Computed values

PBEsol ΔSCF on r²SCAN+rVV10 geometries predicts that a surface W atom (bonded to H and 10 W, and to As of the adsorbate; level with the adsorbate-free surface's top heavy atom; one of 3 alike) beside reacted AsH3 (split into As (on W) and 3 × H (on W)) on clean W(110) surface (coverage 0.88 per nm²) (remark: its lab check passed, but had no case like this; other products may be lower) has a core-level W 4f7/2 binding energy (from the Fermi level, calibrated to one measured line) of 31.28 eV and a core-level W 4f7/2 binding-energy shift (relative to the substrate's own line) of -0.11 eV.